{"formula": "tetragonal polymorph of ZrO2 (P42/nmc) with 6.25% of its cation sites taken by Ba and 6.25% by W", "case": "zero stress, one Zr28Ba2W2O64 special quasirandom structure (SQS)", "xc": "r²SCAN", "remark": "the same calculation in r2SCAN+rVV10 missed its lab check; the tetragonal cell is distorted, and is tetragonal only on average", "energy relative to the polar Pca21 phase [meV per formula unit]": -23.1}
{"formula": "quartz-type GeO2", "case": "fluorine–hafnium complex (F_O–Hf_Ge), charge 0, spin 1/2, about C1 symmetry, nucleus: O with 2 Ge at 1.74 to 1.77 Å, 1.77 Å from the atom with the most spin, the higher in isotropic coupling's size of 2 such", "xc": "DD-PBE0 on HSE06 geometries", "remark": "this charge is never the stable one", "isotropic ¹⁷O hyperfine coupling a [MHz]": -69.2, "axial ¹⁷O hyperfine coupling b (A∥ = a + 2b) [MHz]": -23.2, "quadrupole coupling eQVzz/h of ¹⁷O [MHz]": -6.75, "net spin on the atom (in its Voronoi cell) [electrons]": 0.134}
{"formula": "MgZn3Se4", "sg": "P-43m", "case": "Pt on Zn's site, an ordered alloy", "xc": "r2SCAN with HSE06 band edges", "zero phonon line (hole capture at charge -1) [eV]": 1.65, "relaxation energy (hole capture at charge -1) [eV]": 0.69, "mean phonon energy (hole capture at charge -1) [meV]": 16, "lower bound on the Huang Rhys factor (hole capture at charge -1)": 44.2, "classical barrier to nonradiative capture (hole capture at charge -1) [eV]": 0.34, "emission width at 300 K (hole capture at charge -1) [eV]": 0.45}
{"formula": "amorphous ternary oxide containing indium and zinc in a mole ratio of 1 to 2", "case": "O atom (bonded to 2 In and 2 Zn at 2.03 to 2.26 Å), undefected host, quenched structure no. 3", "xc": "LAK on r2SCAN geometries", "remark": "such values missed their lab check; a learned potential made the glass; the sign means little, as η is near 1", "quadrupole coupling C_Q of ¹⁷O [MHz]": 1.80}
{"formula": "h-BN", "sg": "P63/mmc", "case": "C on N's site, net spin 0 μB at charge +1 and 1 μB at charge 0", "xc": "r2SCAN + one-dimensional multiphonon theory with HSE06 coupling", "remark": "one charge would lose its carrier to a band; such values missed their lab check badly, and real capture can be far faster", "direct multiphonon capture cross-section at 300 K (hole capture at charge 0) [cm²]": 1.6e-18}
{"formula": "wurtzite GaN", "case": "manganese–fluorine complex (Mn_Ga–F_i), charge +1, spin 1, about Cs symmetry, nucleus: Ga with 4 N at 1.93 to 1.98 Å, 3.23 Å from the atom with the most spin, mean of 2 alike", "xc": "HSE", "remark": "may be spin-contaminated; the isotropic part lacks core polarization", "isotropic ⁶⁹Ga hyperfine coupling a [MHz]": 36.5, "axial ⁶⁹Ga hyperfine coupling b (A∥ = a + 2b) [MHz]": 0.87}
{"formula": "vapor-phase conversion of Ru(CO)3 into RuH(SiCl3)(CO)3 via SiHCl3 oxidative addition", "xc": "ωB97X-D3(BJ)", "reaction entropy at 298 K and 1 bar [J/(mol K)]": -178.3, "zero-point contribution to the reaction enthalpy [kJ/mol]": 2.2}
{"formula": "amorphous multicomponent oxide with In, Ga and Zn cations in a mole ratio of 1:2:1", "case": "Ga atom (bonded to 4 O at 1.86 to 1.88 Å), undefected host, quenched structure no. 7", "xc": "r2SCAN with semicore states", "remark": "such values missed their lab check; a learned potential made the glass", "quadrupole coupling C_Q of ⁷¹Ga [MHz]": 14.5}